crystal  space group  case  functional  remark  result  experiment
CrMn₅Fe₂  I4/mmm  neutral vacant chromium site (Va_Cr), 32-atom supercell  GGA-PBEsol  doubtful  density of electronic states g(E) within roughly 0.4 eV on either side of the Fermi level 1.206 states/eV per atom; spin polarization ratio near the Fermi energy -0.49 %; total magnetization of the cell 29.17 μ_B; maximum local spin moment 1.719 μ_B  -
TiNb₂Si₂  P4/mbm  (101) face, slab thickness = 9.2 Å  GGA-PBEsol  -  surface formation energy 2.89 J m⁻²  -
Ni₃Ga₂Al  P3̄m1  -  r²SCAN+rVV10  -  heat of formation -0.48 eV atom⁻¹  -
Ti₄SnPN₂  P6̄m2  (112̄0) face, slab thickness = 4.7 Å  HSE  -  density of electronic states g(E) within roughly 0.2 eV on either side of the Fermi level 0.441 states/eV per atom  -
MgRh4In3  I4/mmm  neutral Mg-on-In antisite (site 1 of 2), 32-atom cell  EV93  -  density of electronic states g(E) within roughly 0.4 eV on either side of the Fermi level 0.269 states/eV per atom  -
chalcopyrite cadmium silicon arsenide  I4̄2d  manganese incorporated on the silicon sublattice (Mn_Si), doped with 10% manganese  HSE  -  calculated largest energy gap near the Fermi level 1.041 eV; calculated E_LUMO − E_HOMO 0.000 eV; total magnetization of the cell 3 μ_B; maximum local spin moment 4.066 μ_B  undoped CdSiAs2 (chalcopyrite, I-42d): band gap 1.51 eV
Ti₂PdZn  I4/mmm  -  mBEEF  doubtful: it includes the strain energy of another functional's geometry  heat of formation -0.40 eV atom⁻¹  -
RuCo₂Ni₃Al₆  P2/m  (100) face, slab thickness = 6.0 Å  HSE  doubtful  E_vac − EF 4.48 eV  -
CoNi₂Al₂  R3̄m  (101̄1) face, slab thickness = 9.1 Å  HSE  -  density of electronic states g(E) within roughly 0.2 eV on either side of the Fermi level 0.289 states/eV per atom; spin polarization ratio near the Fermi energy -1.70 %; maximum local spin moment 1.647 μ_B  -
TiAgIn  C2/m  (100) face, slab thickness = 14.3 Å  PBEsol+SOC  -  net magnetization 0.24 Bohr magnetons per atom  -
ordered W₀.₅Mo₀.₅C  Imm2  (100) face, slab thickness = 7.2 Å  r²SCAN  -  surface formation energy 3.78 J m⁻²  -
Ca₃Mg₂In₃  Immm  (010) face, slab thickness = 4.9 Å  r²SCAN  -  calculated bandgap energy 0.00 eV  -
KGaSb₄  Pnma  neutral vacant antimony site (Va_Sb) (site 3 of 4), 48-atom supercell  WC  -  calculated E_LUMO − E_HOMO 0.000 eV  -
La₂Pd₆B  P3̄m1  (0001) face, slab thickness = 10.6 Å  r²SCAN  -  density of electronic states g(E) within roughly 0.2 eV on either side of the Fermi level 0.272 states/eV per atom  -
ordered Ga₀.₅Al₀.₅Sb  I4̄2d  -  HSE  -  calculated bandgap energy 1.40 eV  -
Ga₃Al₄P₂As₅  I4̄m2  neutral antisite phosphorus on the gallium sublattice (P_Ga) (next to 2 As and 2 P), vs. pure elements, 28 atoms/cell  GGA-PBEsol  -  E_f 2.31 eV  -